Computed values

| crystal | space group | theory | remark | formation energy [eV per atom] |
|---|---|---|---|---|
| Ge7Si5 | C2, monoclinic | optB88-vdW | - | 0.0 |
| Cd6SSe2Te3 | C2, monoclinic | PET-OMAD-S (machine-learned potential) | - | -0.4 |
| CuWK2F6 | Fm-3m, cubic | GGA-PBEsol | - | -2.0 |
| AgCa2O6I | Fm-3m, cubic | GGA-PBEsol | - | -1.4 |
| WSn2TeS8 | Pmm2, orthorhombic | PET-OMat-S (machine-learned potential) | doubtful: the cells may differ in a second way, such as a distortion that only some of them made, so their differences needn't come from the stated change | -0.1 |
| spinel magnesium thioaluminate | - | GGA-PBE | doubtful: it includes the strain energy of another functional's geometry | -1.2 |
| TiWAl4 | Amm2 | PET-OMAD-S (machine-learned potential) | - | -0.2 |
| Al3Ni2Ho | P6/mmm, hexagonal | GGA-PBE | - | -0.7 |